Computed values

HgB2F6 [C2/c]; r2SCAN+rVV10 shifted to the HSE06 gap; static refractive index n(0): 1.59; ion-clamped dielectric constant: 2.52; n(589 nm): 1.64; long-wavelength Δn: 0.109; refractive-index anisotropy at 589 nm: 0.147; Abbe number (ν_d): 16